DFT results

1. Cu [Fm-3m], Mo substituting for Cu, 1 in 27: OFR2 (remark: doubtful) net spin moment of the cell 1.839 μB
2. AgScRb2F6 [R-3]: DFT (r2SCAN) volume 17.1 Å³ per atom
3. AlCoNbLi [F-43m]: hybrid DFT (HSE06) lattice constant a 5.885 Å, density 6.052 g/cm³, mean distance to the nearest neighbour 2.548 Å, mean distance from Nb to its 8 nearest neighbours 2.548 Å
4. B2 cobalt aluminide [Pm-3m], point defect Hf_Al, 12.5% Hf-doped: DFT (LDA) (remark: doubtful) net spin moment of the cell 0.000 μB
5. SnTiZr, thin film exposing the (001) face, thickness t ≈ 8 Å (ordered-cell indices), Pb substitution at the outermost Sn sites: PBEsol+SOC work function 3.59 eV
6. SnInAlMgO6 [R3]: DFT (r2SCAN) volume 10.9 Å³ per atom
7. AgPt6Zr [P4/mmm]: r2SCAN+SOC energy of formation -0.55 eV per atom
8. In3Y2LaSe6 [C2/m]: optPBE-vdW volume 30.4 Å³ per atom
9. BiBa3AsS8 [P3m1]: hybrid DFT (HSE06) volume 28.6 Å³ per atom
10. Cu2La2O5 [Pbam], point defect Y_La, site fraction 1/8: HSEsol density of states within about 0.4 eV of the Fermi level 0.178 states/eV per atom
11. LaY4GaSe4 [Cm]: PET-OMAD-S (machine-learned potential) volume 24.4 Å³ per atom
12. (101)-oriented Au4NiY5 surface [P4/mmm], film thickness 10.3 Å: DFT (r2SCAN) surface energy 1.24 J/m²
13. (100)-oriented stannite copper iron tin sulfide surface, film thickness 8.1 Å: DFT-PBEsol (remark: not the ground state) mean distance to the nearest neighbour 2.224 Å, distance between the film's outermost nuclei 7.761 Å, shortest distance between two atoms 2.132 Å
14. AlGaPt2Sr [I-4m2]: MACE-MPA-0 (machine-learned potential) energy of formation -0.92 eV per atom
15. V4Se3S [Pm]: DFT (r2SCAN) mean distance from S to its 6 nearest neighbours 2.499 Å, mean distance from Se to its 6 nearest neighbours 2.568 Å
16. (100)-oriented Sn4GeTe5 surface [I4], film thickness 19.7 Å: DFT-PBEsol ionization potential 4.33 eV
17. VTa3Hf2C6 [C2/m]: DFT (r2SCAN) shortest distance between two atoms 2.163 Å
18. Al3ZnLi2Ni3Sc3 [Imm2]: r2SCAN+rVV10 energy of formation -0.47 eV per atom
19. Au3Pd3Sc [R-3]: DFT (LDA) density of states within about 0.4 eV of the Fermi level 0.483 states/eV per atom
20. SnAuAs [C2]: MACE-MPA-0 (machine-learned potential) bulk modulus 38 GPa
21. RhMnAsO [P4/nmm], neutral point defect N_i, 32-atom host supercell, chemical potentials taken from the elemental phases: DFT (LDA) (remark: doubtful: it includes the strain energy of another functional's geometry) defect formation energy 0.84 eV
22. Rh5Sc2B2Ge [P4/mbm], point defect Si_Ge, site fraction 1/4: optB88-vdW density of states within about 0.4 eV of the Fermi level 0.274 states/eV per atom
23. Nb3TiZr2N6 [P3m1]: vdW-DF3-opt1 density of states within about 0.4 eV of the Fermi level 0.361 states/eV per atom
24. SnScGe2 [Cmcm]: DFT (r2SCAN) (remark: doubtful: the cell and its end members may not have kept one structure) energy of mixing from ScGe3 and ScSn3 in the P63/mmc structure 0.546 meV/atom